DFT results

| crystal | symmetry | functional | magnetic moment [μB per atom] |
|---|---|---|---|
| MoPo2O7 | Pmn21, No. 31 | r2SCAN+rVV10 | 0.00 |
| Ba3SiO5 | I4/mcm | r2SCAN+rVV10 | 0.00 |
| Rb4SrCl6 | R-3c, No. 167 | r2SCAN+rVV10 | 0.00 |
| Zn15Os(CO3)16 | R-3, No. 148 | r²SCAN | 0.00 |